DFT results

Crystal; Space group; Case; Method; Remark; Result
Al₀.₂₅Ga₀.₇₅N/Si₃N₄ heterostructure formed on the polar surfaces of Al₀.₂₅Ga₀.₇₅N; -; "Si atom (bonded to 4 N at 1.71 to 1.78 Å; 5.9 Å from the defect's centre; 5.0 Å into the amorphous Si3N4 from the interface at the N face (000-1) of Al0.25Ga0.75N) at interstitial H (charge +1; 1.5 Å into the amorphous Si3N4 from the interface at the metal face (0001) of Al0.25Ga0.75N) in a stack"; PBEsol ΔSCF on HSE06 geometries; "atoms' shifts narrowly missed their lab check; one small model of the interface; the frozen core made Si's shifts 12% too large in test molecules"; "core-level Si 2p binding-energy shift (relative to the mean line inside the amorphous Si3N4 without the defect) 0.27 eV; initial-state part of the Si 2p shift (relative to the mean line inside the amorphous Si3N4 without the defect) 0.28 eV; final-state (screening) part of the Si 2p shift (relative to the mean line inside the amorphous Si3N4 without the defect) -0.01 eV"
amorphous InGaZnO4 of low density (5.24 g/cm³); -; "In atom (neighbours O at 2.08, 2.09, 2.10 and 2.33 Å; nearest metal Zn at 3.01 Å; 1.84 Å from the defect) with the most spin in its sphere at an O vacancy (charge +1; the missing O was bonded to 2 In and 2 Zn; nearest metals In at 1.8 Å, In at 2.1 Å, Zn at 2.2 Å, Zn at 2.3 Å and Ga at 3.4 Å)"; LAK on r2SCAN geometries; "not checked against measurements; a learned potential made the glass; the isotropic part lacks core polarization; this form is never the stable one in HSE06"; "isotropic ¹¹⁵In hyperfine coupling 3300 MHz; principal ¹¹⁵In hyperfine value (smallest in size) 3194 MHz; principal ¹¹⁵In hyperfine value (middle in size) 3197 MHz; principal ¹¹⁵In hyperfine value (largest in size) 3510 MHz"
diamond cubic Si; -; Re interstitial, charge -1, spin 1, about Td symmetry, nucleus: Si with 4 Si at 2.31 to 2.35 Å, 4.76 Å from the atom with the most spin, mean of 4 alike; r2SCAN on HSE06 geometries; "sensitive to the k-mesh; the isotropic part lacks core polarization"; "isotropic ²⁹Si hyperfine coupling a 6.77 MHz; axial ²⁹Si hyperfine coupling b (A∥ = a + 2b) 0.45 MHz"
isolated neutral Nb–Ir atom pair; -; ΔE = E_pair − ΣE_atom, lowest electronic state identified; scalar-relativistic ωB97M-V; not checked against measurements; "interaction energy (0.35 Å apart) 10576.2 eV; interaction energy (0.4 Å apart) 7262.2 eV; interaction energy (0.45 Å apart) 5073.2 eV; interaction energy (0.5 Å apart) 3584.9 eV; interaction energy (0.6 Å apart) 1922.2 eV; interaction energy (0.7 Å apart) 1106.5 eV"
bare TiN(100) surface; -; "reaction Ru(chd)(CO)3 → C9H7O3Ru* + H* (by C-H scission, on the surface's metal atoms; Ru(chd)(CO)3 = tricarbonyl(1,3-cyclohexadiene)ruthenium) at a full inhibitor layer of acetic acid (bound by AcOH → C2H3O2* + ½ H2; 5.6 per nm²), surface cell area 1.78 nm²"; rev-vdW-DF2//r2SCAN+rVV10; "not checked against measurements; from a constrained structure, not a true saddle"; "transition-state energy (relative to the separated reactants) 3.79 eV; shift of the transition-state energy by the inhibitor (inhibited less uninhibited surface, each at its best site) 3.65 eV"
bare Mo(110) vs. AlN(0001) with θ(NH₂) = 0.75 and θ(NH₃) = 0.25 per top Al atom; -; initial uptake of bis(ethylbenzene)molybdenum with no inhibitor, p_precursor = 10 Pa; transition-state theory on rev-vdW-DF2//r2SCAN+rVV10 (no better than guessing on published processes); "this method missed its lab check on sticking probabilities; first steps on ideal surfaces, not a film's selectivity; this approach missed its lab check on selectivity; uptake on AlN is rough; uptake on Mo(110) may be too high"; "log10 of the uptake rate on Mo(110) over that on AlN (150 °C) 16.3; log10 of the uptake rate on Mo(110) over that on AlN (250 °C) 14.5; log10 of the uptake rate on Mo(110) over that on AlN (350 °C) 13.3"
Al on Ga's site with added F near the interface of amorphous Al2O3 on amorphous InGaZnO4; -; 2.2 Å into the amorphous InGaZnO4 from interface 1; HISS; "one site in one model; includes a wider rearrangement of the stack; an unsure charge correction; not checked against measurements"; "passivation reaction energy (negative if exothermic) exchanging atoms with F2 molecules (Fermi level at mid-gap of amorphous InGaZnO4) -1.57 eV; passivation reaction energy (negative if exothermic) from HF, releasing 1/2 H2 (Fermi level at mid-gap of amorphous InGaZnO4) 1.47 eV"
Si0.5Ge0.5(100)-(2×1), with one H on each dimer atom, after replacing 3.3 H per nm² by Cl; -; reaction H(surface) + HCl(g) → Cl(surface) + H2(g), 1.23 nm² cell; HSE06//r2SCAN+rVV10; "r2SCAN+rVV10 missed its lab check on metals; one random arrangement of the alloy"; "mean reaction energy (from zero up to this coverage) -0.66 eV; mean reaction energy (from 1.6 per nm² up to this coverage) -0.64 eV"
sellaite (MgF₂); -; Si interstitial; DD-RSH-CAM; -; distance from the Si atom to its nearest neighbour, Mg (charge -4) 2.50 Å
gaseous Ru(NH2)3; -; name: triamidoruthenium; ωB97M-V//ωB97X-D3(BJ); -; change in the anion's energy on relaxing from the neutral's geometry -0.02 eV
gas-phase dissociation Ir(C5Me5)(cod) → Ir(cod) + C5Me5; -; cod: 1,5-cyclooctadiene; PBE0-D3(BJ)//ωB97X-D3(BJ); not checked against measurements; bond dissociation energy at 0 K 4.98 eV
non-crystalline In–Ga–Zn oxide with [In]:[Ga]:[Zn] = 2:1:1; -; Zn atom (bonded to 5 O at 1.96 to 2.31 Å), non-defective cell, melt-quench realization 7; r2SCAN meta-GGA; "such values missed their lab check; a learned potential made the glass"; "quadrupole coupling C_Q of ⁶⁷Zn -21.5 MHz; field-gradient asymmetry η 0.57"
gas-phase reaction PtI3 → PtI2 + I; -; -; CCSD(T)//PBE0-D3(BJ); "not checked against measurements; spin-orbit coupling is treated only roughly; a large T1 diagnostic; the program warned about an electronic state"; bond dissociation enthalpy at 298 K 151.0 kJ/mol
indium phosphide (InP); F4̄3m; (111) biaxial tension, equal in-plane strains, zero out-of-plane normal stress; RPBE; not checked against measurements; "ideal biaxial strength (first peak of the true stress) 9.27 GPa; engineering biaxial strain at the peak stress 18 %"
the reaction CH3N* → CH2N* + H* on W(110); -; -; optB88-vdW//rev-vdW-DF2; not checked against measurements; reaction energy (each species adsorbed separately) -0.13 eV
SiO₂ on (001) silicon (model 4); -; Si dangling bond (backed by three Si, a model of the Pb1 centre) near the interface, 0.8 Å from interface 2 on the Si side; r2SCAN meta-GGA; "one site in one model; one charge is only metastable; the same calculation in HSE06 failed its lab check"; "transition level above valence band of Si (+1/0) -0.29 eV; transition level above valence band of Si (0/-1) 0.79 eV"
BCl/Mo(111) adsorption system; -; -; rev-vdW-DF2; "this method missed its lab check; some starts fell apart, so it may be short-lived"; formation energy (against BH3(g), HCl(g) and H2(g)) -2.57 eV
bare AlN(101̄0) surface; -; "O atom (in C2H3O2; bonded to C, and to Al of the surface; one of 2 alike) of reacted acetic acid (split into C2H3O2 (on Al) and H (on N)), 1.08 nm⁻² coverage"; PBEsol ΔSCF on r2SCAN+rVV10 geometries; "not checked against measurements; other products may be lower"; core-level O 1s binding-energy shift (relative to O bonded to C in gaseous AcOH) -0.33 eV
non-crystalline In–Ga–Zn oxide with [In]:[Ga]:[Zn] = 2:3:1; -; "O atom (bonded to 3 Ga; 3.73 Å from the defect) at an O vacancy holding one H (charge +1; as H on metal; the missing O was bonded to 1 In and 2 Ga; nearest metals Ga at 2.0 Å, In at 2.0 Å, Ga at 2.4 Å, Ga at 3.5 Å and Zn at 3.5 Å)"; r2SCAN meta-GGA; "such values missed their lab check; a learned potential made the glass"; "quadrupole coupling C_Q of ¹⁷O 4.84 MHz; field-gradient asymmetry η 0.33"
acid dissociation [Ge(C₂O₄)(OH)₂(H₂O)₂] ⇌ [Ge(C₂O₄)(OH)₃(H₂O)]⁻ + H⁺ in water; -; ligand, in any protonation state: oxalate; r2SCAN-D4/SMD//B3LYP-D4 with no outer waters and a literature proton hydration energy; "the same calculation in ωB97M-V/SMD missed its lab check; the method's mean absolute error on like measurements is 4.0 log units"; pKa at 25 °C -3.0
Cl-covered Ge(110); -; "reaction GeH4(g) + Cl* → GeH3* + HCl(g) (exchange with a surface group; the two bonds swap partners) at a surface Ge atom, 1.36 nm² supercell"; ωB97M-V//r2SCAN+rVV10; "not checked against measurements; a state may be no true minimum; includes a rearrangement after desorption; includes the strain of a crowded layer"; desorption energy of the gaseous product -2.16 eV
amorphous Ga-Zn oxide (Ga:Zn = 1:5); -; "Zn atom (bonded to 4 O; 3.44 Å from the defect) at interstitial H (charge -1; as H on metal; nearest metals Zn at 1.6 Å, Zn at 1.7 Å, Zn at 3.2 Å, Zn at 3.2 Å and Zn at 3.2 Å)"; LAK on r2SCAN geometries; "such values missed their lab check; a learned potential made the glass; usually not the lowest form at this charge"; quadrupole coupling C_Q of ⁶⁷Zn -14.6 MHz
gaseous In(OAc); -; name: (acetato)indium; binary-encounter-Bethe (BEB) theory on Hartree-Fock orbitals with an ωB97M-V threshold; not checked against measurements; "total electron-impact ionization cross section at 70 eV 10.6 Å²; total electron-impact ionization cross section at 100 eV 10.7 Å²; total electron-impact ionization cross section at 200 eV 9.10 Å²; total electron-impact ionization cross section at 500 eV 5.69 Å²; total electron-impact ionization cross section at 1000 eV 3.55 Å²"
gaseous OsS3; -; name: osmium trisulfide; ωB97M-V//ωB97X-D3(BJ); -; "S 3p share of the extra electron's orbital in the relaxed anion 56 %; Os 5d share of the extra electron's orbital in the relaxed anion 43 %; root-mean-square radius of the extra electron's orbital in the relaxed anion 2.0 Å"
Ta; Im3̄m; O on an interstitial site at the 90° (edge) 1/2⟨111⟩ dislocation, b = 1/2⟨111⟩, ξ ∥ ⟨112⟩, (110) glide plane, defect repeated periodically every 8.0 Å along the line; DFT (PBEsol); -; "distance from O to its nearest atom (in the bulk) 2.01 Å; Löwdin charge of O (in the bulk) -0.49 e"
Σ13 [0001] symmetric tilt grain boundary with (314̄0) boundary planes in TiB₂ (AlB₂ structure); -; -; r2SCAN meta-GGA; -; "shortest B-B distance 1.67 Å; shortest B-Ti distance 2.20 Å; shortest Ti-Ti distance 2.72 Å"
amorphous SiO₂ surface with an OH density of 4.1 nm⁻²; -; "reaction [C2H3O2]* + HfCp2Cl2 → Cl* + [C2H3O2]Hf(C5H5)2Cl (HfCp2Cl2 = dichlorobis(cyclopentadienyl)hafnium) at a full inhibitor layer of acetic acid (bound by AcOH + OH* → C2H3O2* + H2O; 3.4 per nm²), less one molecule per cell,, lateral cell area 1.45 nm², under 10 Pa of gas"; transition-state theory on ωB97M-V//r2SCAN+rVV10; "not checked against measurements; one patch of a glass that a learned potential made; the slab has a lower form; with estimated vibrations"; log10 of the rate constant of the reaction from the adsorbed state in s⁻¹ (250 °C) -10.7
dissociation of adsorbed SiH₃Cl into SiH₃* and Cl* on Si-terminated t-MoSi₂(112) (tetragonal); -; -; RPBE//rev-vdW-DF2; -; energy of the transition state relative to the gas-phase reactant 0.66 eV
an O vacancy near the interface of amorphous HfO2 on monolayer MoS2; -; 4.2 Å into the amorphous HfO2 from interface 1, at a site bonded to 3 Hf; r2SCAN+rVV10; "one site in one model; shallow levels aren't counted; a lower structure may be missing"; stable charge across the gap of monolayer MoS2 2 e
the aqueous cleavage of the Si-N bond of Si(NH2)3-N(CH3)2 (a cluster model of SiCN) by HF with H3O⁺; -; 3 further explicit waters, etchant at 1 mol/L, its parts already together, associative path; PBE0-D3(BJ)/SMD//B3LYP-D4; "this method missed its lab check; the change with temperature is unreliable; probably overstates the barrier, as another protonated group would leave first; ωB97M-V's Si-N barriers are far below those from measured etch rates"; log10 of the Eyring rate per bond in s⁻¹ (80 °C, 1 mol/L of preassociated etchant) 6.6
one excess Cu atom in hydrogenated a-Si with 10% H; -; defect charge 0, ensemble average over cells; DD-PBE0 on r2SCAN geometries; "not checked against measurements; a learned potential made the glass; charge or spin leaves the guest in some cells; an electronic state is unsure; a saddle is unconfirmed"; barrier to migrate 10 Å from its lowest site 1.17 eV
a Si dangling bond (backed by three O) with added H near the interface of SiO2 on the polar faces of 4H-SiC; -; 4.6 Å into the amorphous SiO2 from interface 1, the Si face, (0001), of 4H-SiC against SiO2; r2SCAN meta-GGA; "one site in one model; this method missed its lab check"; "Si-H bond length (charge state 0) 1.459 Å; harmonic Si-H stretch wavenumber (charge state 0) 2346 cm-1; anharmonic Si-H stretch wavenumber (charge state 0) 2280 cm-1; harmonic Si-D stretch wavenumber (charge state 0) 1688 cm-1; anharmonic Si-D stretch wavenumber (charge state 0) 1654 cm-1"